## α-cristobalite SiO2(101) with a single-silanol density of 4.9 nm⁻², band of the O-H stretch of OH bonded to Hf (the highest in wavenumber of 3 such; one mode per cell) at the reacting site before the step Hf-O-H* + Ti(OMe)4 → Hf-O-Ti(OMe)3* + MeOH (earlier: HfCl4 binds at O-H and loses Cl as HCl, then H2O replaces the grafted group's Cl with OH, releasing HCl (three times)), 1.6 nm² cell
GGA-PBEsol results
remark: not checked against measurements; rough, from few k-points
infrared intensity per cell, sum of the two in-plane polarizations: 76 km/mol